Formula, Symmetry, Functional, Remark, Formation energy from the elements [eV atom⁻¹]
Eu-Ag-Sn compound EuAg4Sn, "F-43m, no. 216", r2SCAN, -, -0.3
RbAg2TlSe2, P-3m1, PET-OMat-S (machine-learned potential), -, -0.5
gadolinium cobalt carbide (GdCoC2), "Cc, no. 9", PBEsol, -, -0.4
tungsten manganese gallium boride (WMn2GaB4), "Pmmm, no. 47", LDA, -, -0.3
yttrium scandium aluminum nitride (YSc2Al3N6), "Cm, no. 8", r2SCAN, doubtful: it includes the strain energy of another functional's geometry, -1.6
Ca2LaYMg4Si4, "C2/m, no. 12", PBEsol, -, -0.4
MgIn2SiSn2, Ibam, r2SCAN, -, 0.2
Co-Ag-Al compound CoAg6Al, "P4/mmm, no. 123", PET-OMat-S (machine-learned potential), -, 0.1
Ru-Cu-Al compound Ru3CuAl2, "P3m1, no. 156", PBEsol, -, -0.1
LaPtSbO6, "P-31m, no. 162", HSE06, -, -1.8
CrRh6Sn, P4/mmm, HSE06, doubtful: it includes the strain energy of another functional's geometry, -0.3
Mg-Co-Sn compound MgCo2Sn, "P4/mmm, no. 123", PBEsol, -, -0.1
Nb-Ti-Mo compound Nb2TiMo, "P4/mmm, no. 123", HSE06, doubtful: it includes the strain energy of another functional's geometry, 0.0
VTa5C6, C2/m, LDA, doubtful: it includes the strain energy of another functional's geometry, -0.7
Ba3SnTe3S, "Cm, no. 8", r2SCAN, -, -1.7
Yb-Pd compound YbPd2, "Fd-3m, no. 227", TPSS, -, -0.8